First-principles data

| formula | space group | system | method | result |
|---|---|---|---|---|
| HfSn3O8 | P2/c | - | r2SCAN | net magnetic moment μ 0.00 μB per atom |
| Cs₂MgCl₄(001) | Pnma | - | r2SCAN+rVV10 | surface energy γ 0.17 J/m^2 |
| HgVO₂(PO₄) | P2₁/c | - | r2SCAN | electron self-trapping energy 0.54 eV; electron polaron level depth (E_CBM − ε_pol) 1.43 eV |
| Zn2BeS3 | Cmc21 | - | HSE06 | calculated energy gap 4.34 eV |
| Ta2Mo2O11 | R-3m | - | HSE06 | calculated smallest valence-to-conduction band separation at the same k-point 4.04 eV; calculated E_g (with SOC) 3.93 eV |
| chalcopyrite AgGaS₂(110) | I-42d | - | DD-RSH-CAM, as a correction to r2SCAN+rVV10 | DD-RSH-CAM ionization potential 6.87 eV; depth of the DD-RSH-CAM conduction band minimum below the vacuum level 3.98 eV |
| Be2AlSbTe2 | Cc | - | r2SCAN+rVV10 | atomic volume 24.6 Å³/atom |
| LiSc3Al2 | Fd-3m | interstitial N | r2SCAN | total magnetic moment of the cell with one extra N atom relative to the pristine cell -1.29 μ_B |